First-principles data

Task: estimate the rev-vdW-DF2//r2SCAN+rVV10 result for the reaction Si3H8(g) → Si2H5* + SiH3* (dissociative adsorption) at two neighbouring atoms of a step's edge (bare Si and bare Si) on otherwise hydrogen-covered silicon (001)-(2×1) surface with SB steps in the nonrebonded configuration (4.73 nm² surface cell) (remark: not checked against measurements).
Answer: pre-reaction adsorption energy, negative when bound -0.49 eV and reaction energy ΔE, separated reactants → product -2.50 eV

Q: What does r2SCAN+rVV10 give for the reaction O-H* + HfI4 → O-HfI3* + HI (first ligand exchange) on α-cristobalite SiO2(101) with 4.9 single silanols per nm² (1.63 nm² cell) (remark: not checked against measurements)?
A: The pre-reaction adsorption energy, negative when bound is -1.05 eV, the E_rxn (separated products vs. separated reactants) is -0.35 eV, the reaction energy at the most stable site found, from separated reactants to separated products is -0.75 eV, the reaction energy ΔE, separated reactants → adsorbed products (before desorption) is -0.80 eV and the product desorption energy is 0.44 eV.

Task: estimate the rev-vdW-DF2//r2SCAN+rVV10 result for the etch step COF2(g) → COF (on 1 N and 1 Si) + F (on 1 Si) (COF2 breaking its C-F bond) on bare β-Si3N4(0001) (1.50 nm² cell) (remark: not checked against measurements; the path starts from an adduct; the surface is metastable, as it has a lower form).
Answer: initial-state adsorption energy E_ad (negative for binding) -2.91 eV

Task: estimate the r2SCAN+rVV10 result for the reaction SiH4(g) → SiH3* + H* (dissociative adsorption; SiH3 goes to the Ge atom and H to the Si atom) at the two atoms of one dimer (bare Si and bare Ge) on clean Si(001)-2x1 (2.36 nm² surface cell) (remark: not checked against measurements).
Answer: pre-reaction adsorption energy, negative when bound -0.49 eV and reaction energy ΔE, separated reactants → product -1.96 eV

Q: What does ωB97M-V//r2SCAN+rVV10 give for the ligand transfer F* + SiCl4 → Cl* + SiFCl3, which hands Cl to a top Ti atom (originally bonded to 4 O and 2 F) on (101) facet of anatase TiO2, fluorinated with 10.3 F per nm² (1.16 nm² surface cell) (remark: not checked against measurements)?
A: The binding energy of the reactant on the surface before reaction (negative if bound) is -0.37 eV, the reaction energy at infinite separation of both reactants and products is -0.28 eV, the reaction energy before product desorption, relative to the separated reactants is -0.65 eV and the E_des of the gaseous product is 0.37 eV.